Relaxed structures from a DFT study of these cases:
- an O vacancy with added N near the interface of SiO2 on Si(001) (model 3)
- an O vacancy near the interface of SiO2 on Si(001) (model 3)

They can include metastable forms and reference structures, such as a clean host or a free molecule. Learned potentials proposed many of the starting structures, and made any amorphous part.

A periodic cell (H6NO68Si133, net moment 1 μB), relaxed in r2SCAN:
208
Lattice="10.8886 0 0 0 10.8886 0 0.5359 0.1607 30.0152" pbc="T T T"
O 8.329 2.696 0.24
O 2.818 8.184 0.15
Si 4.39 4.109 0.623
Si 1.664 7.094 0.608
Si 3.933 9.311 0.627
Si 1.286 1.282 0.712
Si 9.144 9.095 0.735
Si 7.249 1.562 0.768
Si 9.442 3.768 0.826
Si 7.456 7.373 0.764
Si 2.82 5.405 1.855
Si 5.581 8.203 1.942
Si 2.826 0.024 1.97
Si 5.672 2.769 2.045
Si 8.328 5.511 1.962
Si 0.093 8.2 1.966
Si 8.3 10.838 2.09
Si 0.048 2.612 2.176
Si 4.23 1.377 3.325
Si 1.492 4.077 3.327
Si 4.229 6.754 3.266
Si 6.986 4.154 3.394
Si 9.719 6.78 3.375
Si 1.458 9.555 3.35
Si 6.847 9.556 3.409
Si 9.635 1.255 3.516
Si 2.857 8.14 4.64
Si 2.86 2.725 4.696
Si 0.165 5.423 4.74
Si 5.566 5.457 4.726
Si 8.285 8.155 4.693
Si 5.535 0.031 4.764
Si 8.295 2.725 4.757
Si 0.147 10.835 4.82
Si 1.51 1.359 6.098
Si 6.92 1.379 6.112
Si 4.215 4.079 6.08
Si 9.685 4.06 6.102
Si 1.526 6.8 6.072
Si 6.939 6.809 6.088
Si 4.182 9.504 6.067
Si 9.636 9.479 6.117
Si 8.306 5.425 7.438
Si 0.136 8.127 7.446
Si 5.566 8.169 7.443
Si 2.844 10.865 7.449
Si 0.145 2.701 7.47
Si 5.564 2.73 7.46
Si 2.868 5.44 7.454
Si 8.289 10.882 7.456
Si 4.211 1.345 8.795
Si 9.657 1.343 8.832
Si 1.516 4.06 8.816
Si 6.941 4.08 8.815
Si 4.226 6.802 8.83
Si 9.681 6.76 8.808
Si 1.48 9.501 8.813
Si 6.92 9.529 8.817
Si 8.294 8.127 10.127
Si 2.883 2.702 10.176
Si 8.284 2.712 10.187
Si 5.596 5.438 10.188
Si 11.045 5.403 10.177
Si 2.848 8.16 10.191
Si 5.55 10.897 10.173
Si 11.02 10.856 10.184
Si 1.526 1.328 11.522
Si 9.665 4.067 11.539
Si 6.959 6.803 11.546
Si 9.632 9.468 11.499
Si 6.884 1.373 11.55
Si 4.249 4.064 11.552
Si 1.529 6.743 11.551
Si 4.204 9.542 11.552
Si 11.035 2.671 12.843
Si 10.98 8.072 12.843
Si 8.209 10.804 12.81
Si 2.939 5.419 12.943
Si 8.323 5.443 12.919
Si 5.569 8.158 12.876
Si 5.579 2.756 12.994
Si 2.859 10.892 12.956
Si 9.627 1.235 14.062
Si 1.499 4.036 14.21
Si 1.478 9.38 14.159
Si 7.019 4.112 14.347
Si 4.394 6.736 14.329
Si 9.655 6.791 14.326
Si 6.874 9.516 14.275
Si 4.216 1.383 14.376
Si 10.919 10.703 15.411
Si 8.421 2.618 15.503
Si 2.887 8.097 15.525
Si 11.07 5.391 15.598
Si 8.275 8.203 15.644
Si 2.939 2.89 15.694
Si 5.588 10.91 15.716
Si 5.954 5.486 15.978
O 1.058 0.892 16.106
Si 3.98 4.612 16.747
Si 10.099 3.636 16.789
Si 1.744 6.579 16.9
Si 4.023 9.59 16.897
Si 9.406 9.762 16.936
Si 7.285 1.179 16.957
Si 0.807 2.001 17.267
O 2.342 2.573 17.261
Si 7.004 7.136 17.305
N 5.506 4.348 17.417
O 2.884 5.546 17.511
O 8.359 10.923 17.453
H 3.088 10.488 17.633
H 9.639 4.01 18.137
O 1.076 7.302 18.188
O 6.839 2.072 18.258
O 9.951 9.016 18.293
Si 5.425 8.519 18.379
O 11.184 1.2 18.574
Si 6.356 3.578 18.673
O 9.639 6.449 19.049
Si 10.644 7.726 18.999
O 7.643 4.506 19.076
Si 8.051 6.084 19.209
O 6.056 9.808 19.208
O 4.798 7.52 19.531
O 5.408 3.415 19.969
Si 10.839 1.267 20.15
O 4.726 0.9 20.505
O 9.245 1.15 20.465
O 11.124 8.185 20.472
Si 5.633 10.463 20.637
O 0.499 2.681 20.676
O 7.725 6.493 20.76
O 0.657 10.852 20.823
Si 4.626 2.444 20.993
O 3.082 2.865 21.018
Si 4.535 7.746 21.12
O 1.56 5.01 21.349
O 3.018 7.299 21.447
O 4.795 9.32 21.441
Si 10.923 9.478 21.422
O 6.983 10.887 21.4
Si 8.553 0.214 21.606
Si 1.65 3.386 21.558
O 9.318 9.674 21.595
O 5.511 6.839 22.029
Si 6.998 6.229 22.187
Si 2.311 6.106 22.275
O 5.292 2.605 22.463
O 6.968 4.648 22.564
O 0.744 9.218 22.84
O 8.779 0.895 23.046
O 1.347 2.937 23.076
O 3.452 5.265 23.06
Si 6.196 3.518 23.445
O 1.34 6.726 23.4
O 7.702 7.017 23.412
H 1.838 3.322 23.809
Si 0.664 8.074 23.973
O 7.184 2.551 24.281
O 10.034 7.725 24.304
Si 8.073 1.21 24.456
O 5.286 4.271 24.555
Si 3.907 5.101 24.593
Si 8.584 7.236 24.746
O 7.161 10.821 24.915
O 2.716 4.223 25.272
O 4.091 6.539 25.298
O 1.382 8.602 25.301
O 9.271 1.483 25.506
O 8.696 5.823 25.55
O 7.98 8.4 25.705
O 5.45 8.815 25.695
Si 6.879 9.57 25.918
H 2.857 10.58 25.877
O 0.749 2.687 26.137
Si 4.566 7.636 26.395
Si 2.17 9.418 26.45
Si 10.146 2.235 26.627
Si 2.025 3.573 26.583
O 9.368 3.614 27.003
Si 8.97 5.189 27.015
O 3.272 8.364 27.048
O 3.121 2.629 27.298
O 5.302 4.15 27.397
O 6.909 10.187 27.42
O 5.431 6.826 27.51
O 1.624 4.782 27.567
O 1.124 9.941 27.573
O 5.363 1.445 27.733
O 10.184 6.036 27.708
O 10.351 1.161 27.833
O 7.613 5.34 27.871
Si 4.565 2.824 27.992
Si 6.025 5.437 28.098
Si 6.139 0.233 28.491
Si 0.584 5.52 28.556
Si 11.026 10.758 28.563
O 9.919 9.732 29.171
O 1.39 6.712 29.291
H 7.7 7.299 29.347
O 5.087 10.193 29.303
O 7.206 0.927 29.479
O 4.402 3.12 29.578
O 10.922 4.433 29.609
H 2.357 2.379 29.736
O 5.74 5.361 29.699
O 0.937 0.351 29.879

A periodic cell (H6NO68Si133, charge -1), relaxed in r2SCAN:
208
Lattice="10.8886 0 0 0 10.8886 0 0.5359 0.1607 30.0152" pbc="T T T"
O 2.807 8.186 0.137
O 8.319 2.699 0.238
Si 1.652 7.099 0.601
Si 3.929 9.309 0.606
Si 1.273 1.28 0.726
Si 4.395 4.111 0.653
Si 7.443 7.363 0.742
Si 9.126 9.092 0.714
Si 7.24 1.568 0.773
Si 9.436 3.762 0.83
Si 2.797 5.401 1.84
Si 8.31 5.503 1.949
Si 0.072 8.196 1.95
Si 5.564 8.187 1.92
Si 2.82 0.016 1.958
Si 5.665 2.758 2.058
Si 8.28 10.825 2.077
Si 10.917 2.601 2.184
Si 4.201 6.74 3.245
Si 4.215 1.361 3.317
Si 1.473 4.07 3.314
Si 1.439 9.544 3.329
Si 6.974 4.142 3.389
Si 9.699 6.77 3.358
Si 6.823 9.539 3.388
Si 9.61 1.235 3.506
Si 2.825 8.119 4.617
Si 2.833 2.706 4.672
Si 8.266 2.7 4.745
Si 0.136 5.404 4.722
Si 5.522 5.426 4.698
Si 8.251 8.131 4.67
Si 5.508 10.892 4.748
Si 0.118 10.808 4.799
Si 6.888 6.775 6.043
Si 4.146 9.476 6.039
Si 1.478 1.342 6.06
Si 6.889 1.349 6.096
Si 4.178 4.048 6.065
Si 9.653 4.036 6.076
Si 1.492 6.78 6.051
Si 9.602 9.453 6.092
Si 5.522 2.687 7.442
Si 10.994 2.665 7.433
Si 2.821 5.407 7.431
Si 8.24 5.387 7.386
Si 5.518 8.12 7.401
Si 10.979 8.095 7.421
Si 2.799 10.839 7.404
Si 8.25 10.843 7.436
Si 9.593 6.728 8.746
Si 4.164 1.292 8.765
Si 9.626 1.306 8.8
Si 1.451 4.031 8.782
Si 6.903 4.035 8.786
Si 4.18 6.764 8.801
Si 1.432 9.49 8.767
Si 6.874 9.461 8.769
Si 2.826 2.662 10.118
Si 10.906 5.349 10.102
Si 2.778 8.132 10.13
Si 8.244 8.087 10.109
Si 5.492 10.793 10.117
Si 8.243 2.651 10.153
Si 5.565 5.403 10.151
Si 10.971 10.818 10.164
Si 1.345 6.753 11.399
Si 6.863 1.236 11.454
Si 1.479 1.302 11.485
Si 4.2 4.017 11.468
Si 9.581 4.019 11.539
Si 6.931 6.748 11.54
Si 9.577 9.43 11.49
Si 4.146 9.461 11.529
Si 2.752 5.425 12.668
Si 5.553 2.607 12.815
Si 10.987 2.642 12.818
Si 8.168 10.734 12.834
Si 10.877 8.024 12.852
Si 5.529 8.087 12.868
Si 2.807 10.846 12.899
Si 8.247 5.38 12.97
Si 9.575 1.232 14.067
Si 1.483 4.077 14.074
Si 4.106 6.678 14.085
Si 1.39 9.39 14.11
Si 6.863 3.942 14.245
Si 4.204 1.325 14.264
Si 6.831 9.424 14.321
Si 9.604 6.724 14.412
Si 4.916 4.8 15.254
Si 3.168 3.113 15.403
Si 2.848 8.152 15.44
Si 10.875 10.706 15.42
Si 8.39 2.633 15.511
Si 0.311 5.398 15.617
Si 5.585 10.93 15.686
Si 8.095 8.019 15.784
O 1.087 0.827 16.115
Si 10.168 3.627 16.72
Si 4.036 9.596 16.843
O 2.491 2.789 16.908
Si 1.934 6.641 16.935
Si 9.328 9.677 16.92
Si 7.288 1.188 16.984
Si 1.011 2.094 17.129
Si 4.88 5.463 17.436
O 8.323 10.873 17.438
H 3.044 10.486 17.512
O 3.283 5.969 17.557
Si 6.78 7.059 17.603
H 9.74 3.987 18.084
O 1.113 7.293 18.18
O 6.908 2.066 18.285
O 10.002 9.03 18.269
N 5.203 4.256 18.461
Si 5.381 8.658 18.493
O 0.653 1.415 18.567
O 9.659 6.473 19.021
Si 10.678 7.732 18.979
Si 6.492 3.471 19.058
O 7.856 4.414 19.213
Si 8.108 6.02 19.317
O 5.836 10.027 19.294
O 4.671 7.712 19.649
Si 11.121 1.338 20.124
O 9.514 1.267 20.453
O 11.144 8.207 20.458
O 6.139 2.948 20.568
O 0.85 10.841 20.733
O 0.822 2.683 20.762
Si 5.711 10.497 20.836
O 7.915 6.409 20.904
O 3.438 3.101 21.029
O 4.676 0.82 21.064
Si 4.642 7.762 21.26
O 7.174 10.987 21.28
Si 4.853 2.407 21.352
O 1.726 5.059 21.446
Si 11.05 9.524 21.391
Si 8.719 0.377 21.567
Si 1.963 3.44 21.6
O 3.123 7.414 21.696
O 5.152 9.239 21.711
O 9.481 9.839 21.653
O 5.585 6.669 21.979
Si 7.091 6.174 22.269
Si 2.413 6.153 22.412
O 7.096 4.624 22.762
O 0.864 9.217 22.812
O 5.225 2.66 22.921
O 8.784 1.097 23.017
O 1.728 2.9 23.107
O 3.55 5.312 23.205
O 1.368 6.723 23.503
O 7.69 7.075 23.48
Si 6.282 3.589 23.71
H 2.232 3.276 23.834
Si 0.712 8.117 23.981
O 10.059 7.816 24.289
Si 8.143 1.248 24.483
O 7.266 2.608 24.542
Si 3.994 5.173 24.735
O 5.45 4.488 24.78
Si 8.632 7.287 24.767
O 7.251 10.818 24.882
O 1.408 8.664 25.32
O 2.845 4.211 25.372
O 4.037 6.629 25.417
O 9.375 1.419 25.522
O 8.772 5.863 25.549
O 5.503 8.847 25.733
O 8.038 8.424 25.768
Si 6.938 9.602 25.921
H 2.842 10.677 25.879
O 0.778 2.707 26.14
Si 4.584 7.722 26.472
Si 2.183 9.502 26.458
Si 10.183 2.247 26.636
Si 2.045 3.581 26.621
O 9.376 3.619 26.976
Si 8.967 5.193 27.006
O 3.311 8.504 27.101
O 3.079 2.614 27.396
O 6.945 10.253 27.409
O 5.225 4.187 27.458
O 1.604 4.807 27.567
O 5.423 6.876 27.589
O 1.124 10.001 27.58
O 5.353 1.47 27.745
O 7.579 5.324 27.817
O 10.147 6.033 27.762
O 10.375 1.222 27.888
Si 4.539 2.831 28.043
Si 6.006 5.457 28.123
Si 6.139 0.254 28.486
Si 0.568 5.524 28.571
Si 11.02 10.786 28.582
O 9.903 9.748 29.155
O 1.372 6.727 29.286
H 7.693 7.284 29.325
O 5.097 10.186 29.283
O 7.192 0.944 29.486
O 4.406 3.101 29.634
O 10.94 4.423 29.629
H 2.327 2.372 29.739
O 5.768 5.351 29.732
O 0.917 0.333 29.922

A periodic cell (H6NO68Si133, charge +1), relaxed in HSE06:
208
Lattice="10.8886 0 0 0 10.8886 0 0.5359 0.1607 30.0152" pbc="T T T"
O 2.843 8.161 0.187
O 8.338 2.683 0.281
Si 4.425 4.1 0.638
Si 1.689 7.071 0.635
Si 1.313 1.257 0.728
Si 3.957 9.285 0.657
Si 7.269 1.54 0.796
Si 7.489 7.36 0.809
Si 9.179 9.086 0.771
Si 9.452 3.752 0.858
Si 2.856 5.393 1.88
Si 8.348 5.494 2.003
Si 0.121 8.183 1.997
Si 5.606 8.184 1.975
Si 2.842 10.886 1.995
Si 5.691 2.751 2.068
Si 8.328 10.825 2.122
Si 0.069 2.589 2.189
Si 4.247 1.358 3.339
Si 1.515 4.058 3.335
Si 4.254 6.737 3.299
Si 7.001 4.137 3.423
Si 9.742 6.766 3.4
Si 1.482 9.539 3.382
Si 6.871 9.542 3.431
Si 9.661 1.245 3.545
Si 2.878 2.708 4.703
Si 2.882 8.127 4.667
Si 8.308 8.143 4.709
Si 8.318 2.716 4.781
Si 0.192 5.407 4.75
Si 5.585 5.438 4.76
Si 0.176 10.828 4.849
Si 5.557 10.908 4.777
Si 1.542 1.359 6.125
Si 6.941 1.364 6.124
Si 4.224 4.05 6.096
Si 9.71 4.059 6.118
Si 1.544 6.784 6.083
Si 6.963 6.801 6.107
Si 4.21 9.495 6.085
Si 9.658 9.469 6.129
Si 0.173 2.71 7.488
Si 5.577 2.7 7.472
Si 2.881 5.423 7.456
Si 8.331 5.424 7.453
Si 0.155 8.115 7.452
Si 5.594 8.165 7.46
Si 2.881 10.859 7.469
Si 8.31 10.871 7.463
Si 4.255 1.312 8.841
Si 9.677 1.344 8.821
Si 1.531 4.078 8.848
Si 6.945 4.071 8.799
Si 4.24 6.782 8.815
Si 9.695 6.771 8.829
Si 1.504 9.491 8.805
Si 6.955 9.521 8.839
Si 2.917 2.704 10.174
Si 8.284 2.708 10.155
Si 5.612 5.434 10.171
Si 11.053 5.438 10.212
Si 2.869 8.136 10.168
Si 8.316 8.132 10.168
Si 11.037 10.849 10.155
Si 5.607 10.857 10.239
Si 1.549 1.315 11.472
Si 4.283 4.068 11.547
Si 9.617 4.091 11.5
Si 9.667 9.499 11.517
Si 6.959 1.374 11.585
Si 1.535 6.807 11.586
Si 6.957 6.784 11.552
Si 4.251 9.43 11.563
Si 11.005 2.678 12.711
Si 2.947 5.432 12.907
Si 8.297 5.448 12.935
Si 11.013 8.175 12.913
Si 2.906 10.844 12.851
Si 8.301 10.831 12.884
Si 5.647 2.783 12.983
Si 5.592 8.059 12.977
Si 1.415 4.065 14.031
Si 9.736 1.328 14.122
Si 4.284 1.299 14.213
Si 1.546 9.516 14.234
Si 9.628 6.843 14.288
Si 6.915 9.511 14.275
Si 7.02 4.13 14.43
Si 4.311 6.65 14.44
Si 2.681 2.589 15.296
Si 0.291 0.136 15.542
Si 11.036 5.414 15.48
Si 8.499 2.674 15.554
Si 2.878 8.136 15.568
Si 8.328 8.263 15.671
Si 5.61 10.902 15.679
Si 5.735 5.388 16.041
O 1.447 1.459 16.184
Si 1.673 6.561 16.801
Si 7.295 1.204 16.909
Si 10.136 3.772 16.857
Si 4.041 9.627 16.912
Si 9.52 9.892 16.956
Si 3.362 3.917 17.133
O 2.761 5.419 17.23
Si 6.915 7.136 17.247
N 5.08 4.205 17.268
O 8.393 0.093 17.442
Si 0.974 2.357 17.592
H 3.084 10.559 17.576
O 6.701 2.101 18.14
O 2.396 2.988 18.139
H 9.611 4.241 18.147
O 1 7.17 18.143
O 10.042 9.061 18.257
Si 5.408 8.529 18.398
Si 6.117 3.572 18.532
O 11.209 1.259 18.573
O 7.375 4.563 18.855
O 9.503 6.5 18.961
Si 10.603 7.694 18.953
Si 7.92 6.098 19.136
O 6.08 9.785 19.226
O 4.787 7.514 19.53
O 5.211 3.386 19.85
Si 10.842 1.231 20.172
O 11.093 8.121 20.426
O 4.727 0.868 20.483
O 9.251 1.116 20.471
O 0.499 2.634 20.72
O 7.68 6.388 20.717
Si 5.638 10.44 20.65
O 0.653 10.781 20.754
Si 4.595 2.403 20.986
Si 4.538 7.725 21.13
O 3.055 2.764 21.177
O 1.579 4.962 21.377
O 3.031 7.251 21.446
O 4.788 9.301 21.44
Si 10.911 9.418 21.378
O 6.986 10.865 21.406
Si 8.557 0.173 21.614
Si 1.625 3.346 21.637
O 9.312 9.633 21.551
O 5.537 6.841 22.031
Si 7.013 6.205 22.188
Si 2.322 6.073 22.296
O 5.386 2.583 22.378
O 6.976 4.639 22.593
O 0.741 9.175 22.784
O 8.798 0.823 23.058
O 1.241 2.947 23.143
O 3.461 5.245 23.084
Si 6.219 3.476 23.434
O 1.347 6.712 23.399
O 7.77 6.995 23.373
H 1.728 3.312 23.887
Si 0.682 8.072 23.96
O 7.209 2.507 24.255
O 10.06 7.737 24.326
Si 8.097 1.173 24.465
O 5.264 4.17 24.54
Si 3.921 5.053 24.612
Si 8.612 7.221 24.739
O 7.177 10.801 24.943
O 1.427 8.648 25.245
O 2.713 4.21 25.3
O 4.16 6.483 25.309
O 9.298 1.471 25.499
O 8.733 5.814 25.545
O 7.975 8.373 25.687
O 5.457 8.791 25.729
Si 6.887 9.545 25.939
H 2.912 10.572 25.94
O 0.775 2.663 26.172
Si 4.581 7.597 26.411
Si 2.192 9.401 26.451
Si 10.164 2.213 26.634
Si 2.047 3.55 26.619
O 9.386 3.596 26.997
Si 9.001 5.174 27.011
O 3.262 8.304 27.029
O 3.16 2.616 27.315
O 5.351 4.121 27.417
O 6.922 10.161 27.441
O 5.435 6.797 27.54
O 1.648 4.744 27.617
O 1.122 9.901 27.562
O 10.22 6.006 27.709
O 10.356 1.126 27.829
O 5.388 1.422 27.778
O 7.644 5.346 27.861
Si 4.599 2.808 28.016
Si 6.06 5.417 28.113
Si 6.165 0.206 28.523
Si 0.602 5.497 28.583
Si 11.049 10.734 28.562
O 9.957 9.719 29.212
O 1.408 6.681 29.33
O 5.12 10.167 29.343
H 7.741 7.273 29.394
O 7.23 0.894 29.516
O 4.423 3.122 29.596
O 10.918 4.431 29.643
O 5.791 5.335 29.716
H 2.422 2.372 29.795
O 0.988 0.35 29.851

A periodic cell (H6NO68Si133, net moment 1 μB), relaxed in HSE06:
208
Lattice="10.8886 0 0 0 10.8886 0 0.5359 0.1607 30.0152" pbc="T T T"
O 2.824 8.18 0.175
O 8.321 2.7 0.274
Si 4.411 4.121 0.635
Si 1.671 7.09 0.629
Si 3.94 9.304 0.647
Si 1.294 1.279 0.725
Si 7.251 1.558 0.793
Si 7.471 7.377 0.804
Si 9.161 9.104 0.764
Si 9.433 3.768 0.857
Si 2.837 5.41 1.873
Si 2.822 0.014 1.988
Si 8.328 5.51 2.001
Si 0.102 8.198 1.991
Si 5.586 8.2 1.968
Si 5.673 2.768 2.063
Si 8.306 10.841 2.116
Si 0.048 2.604 2.189
Si 4.227 1.375 3.334
Si 1.497 4.075 3.331
Si 4.233 6.753 3.294
Si 6.981 4.152 3.421
Si 9.723 6.782 3.396
Si 1.462 9.553 3.376
Si 6.85 9.558 3.426
Si 9.638 1.258 3.542
Si 2.858 2.724 4.699
Si 0.172 5.421 4.747
Si 2.859 8.141 4.662
Si 8.285 8.156 4.705
Si 5.534 0.034 4.773
Si 8.296 2.727 4.779
Si 5.562 5.451 4.755
Si 0.15 10.836 4.842
Si 1.517 1.368 6.109
Si 6.917 1.377 6.124
Si 4.204 4.066 6.097
Si 9.689 4.07 6.113
Si 1.521 6.799 6.083
Si 6.939 6.813 6.1
Si 4.186 9.509 6.079
Si 9.632 9.479 6.13
Si 8.307 5.434 7.446
Si 0.152 2.713 7.476
Si 5.555 2.713 7.474
Si 2.859 5.438 7.458
Si 11.017 8.124 7.455
Si 5.569 8.176 7.452
Si 2.85 10.872 7.458
Si 8.283 10.88 7.465
Si 4.22 1.324 8.832
Si 9.657 1.353 8.817
Si 1.508 4.076 8.835
Si 6.929 4.083 8.8
Si 4.218 6.803 8.817
Si 9.668 6.772 8.83
Si 1.475 9.51 8.8
Si 6.921 9.528 8.838
Si 2.892 2.716 10.174
Si 8.272 2.715 10.154
Si 5.593 5.449 10.168
Si 11.024 5.418 10.2
Si 8.289 8.141 10.164
Si 2.838 8.161 10.164
Si 5.559 10.864 10.229
Si 11.011 10.863 10.161
Si 1.519 1.335 11.48
Si 4.268 4.082 11.54
Si 9.608 4.075 11.526
Si 1.506 6.796 11.544
Si 9.636 9.504 11.515
Si 6.927 1.375 11.553
Si 6.936 6.794 11.558
Si 4.197 9.464 11.582
Si 10.998 2.675 12.769
Si 8.282 5.45 12.941
Si 2.925 5.458 12.88
Si 10.986 8.146 12.873
Si 8.259 10.845 12.867
Si 2.858 10.891 12.89
Si 5.648 2.789 12.957
Si 5.553 8.078 12.964
Si 1.44 4.096 14.041
Si 9.7 1.286 14.135
Si 4.265 1.381 14.217
Si 1.466 9.499 14.192
Si 9.613 6.841 14.294
Si 6.869 9.525 14.265
Si 7.013 4.12 14.432
Si 4.289 6.664 14.43
Si 2.771 2.74 15.372
Si 11.041 5.424 15.488
Si 2.846 8.176 15.517
Si 10.904 10.742 15.498
Si 8.504 2.669 15.561
Si 8.214 8.195 15.659
Si 5.569 10.938 15.656
Si 5.73 5.394 16.044
O 1.764 1.712 16.27
Si 1.667 6.632 16.787
Si 7.257 1.212 16.898
Si 10.168 3.753 16.851
Si 4.002 9.651 16.882
Si 9.344 9.781 16.933
Si 3.388 4.078 17.196
N 5.11 4.279 17.331
O 2.845 5.609 17.267
Si 6.864 7.102 17.255
O 8.297 10.944 17.436
Si 1.093 2.435 17.585
H 3.057 10.556 17.592
O 6.674 2.11 18.141
H 9.594 4.248 18.108
O 0.96 7.248 18.111
O 2.397 3.237 18.24
O 9.906 9.037 18.277
Si 5.358 8.53 18.366
O 0.45 1.332 18.587
Si 6.128 3.588 18.557
O 7.409 4.541 18.908
Si 10.558 7.708 18.946
O 9.506 6.472 18.985
Si 7.92 6.088 19.137
O 6.029 9.793 19.194
O 4.742 7.539 19.531
O 5.229 3.4 19.885
Si 10.886 1.26 20.144
O 9.283 1.129 20.416
O 11.071 8.14 20.416
O 4.709 0.881 20.498
Si 5.631 10.456 20.622
O 7.664 6.416 20.715
O 0.668 10.798 20.745
O 0.485 2.646 20.786
Si 4.592 2.416 21
Si 4.527 7.752 21.128
O 3.057 2.784 21.214
O 6.999 10.896 21.336
O 1.581 4.99 21.375
Si 10.911 9.442 21.36
O 3.019 7.296 21.474
O 4.811 9.32 21.451
Si 8.566 0.215 21.561
O 9.318 9.672 21.559
Si 1.626 3.375 21.655
O 5.516 6.85 22.028
Si 6.996 6.225 22.177
Si 2.313 6.1 22.297
O 5.383 2.587 22.399
O 6.968 4.661 22.597
O 0.74 9.189 22.772
O 8.767 0.887 23.008
O 3.451 5.271 23.091
O 1.256 3.016 23.179
Si 6.213 3.498 23.438
O 1.329 6.723 23.407
O 7.748 7.02 23.37
H 1.759 3.399 23.902
Si 0.669 8.092 23.947
O 7.202 2.54 24.277
O 10.045 7.764 24.319
Si 8.094 1.201 24.434
O 5.26 4.2 24.545
Si 3.918 5.082 24.613
Si 8.598 7.244 24.727
O 7.187 10.819 24.92
O 1.411 8.667 25.239
O 2.715 4.243 25.314
O 4.154 6.514 25.308
O 9.307 1.484 25.463
O 8.723 5.836 25.535
O 7.965 8.392 25.685
O 5.45 8.823 25.724
Si 6.884 9.574 25.923
H 2.891 10.596 25.93
O 0.767 2.685 26.171
Si 4.575 7.628 26.406
Si 2.175 9.422 26.441
Si 10.153 2.229 26.611
Si 2.038 3.571 26.619
O 9.367 3.608 26.974
Si 8.986 5.188 26.996
O 3.254 8.336 27.022
O 3.146 2.631 27.315
O 5.33 4.147 27.412
O 6.915 10.195 27.424
O 5.426 6.825 27.537
O 1.636 4.76 27.623
O 1.106 9.92 27.554
O 10.204 6.016 27.7
O 10.335 1.14 27.808
O 5.376 1.445 27.772
O 7.628 5.359 27.846
Si 4.586 2.83 28.012
Si 6.045 5.44 28.107
Si 6.152 0.227 28.513
Si 0.584 5.513 28.582
Si 11.031 10.755 28.551
O 9.941 9.741 29.204
O 1.386 6.702 29.324
O 5.108 10.182 29.329
H 7.724 7.29 29.388
O 7.215 0.913 29.509
O 4.412 3.142 29.591
O 10.897 4.447 29.639
O 5.778 5.355 29.709
O 0.971 0.382 29.833
H 2.407 2.4 29.801
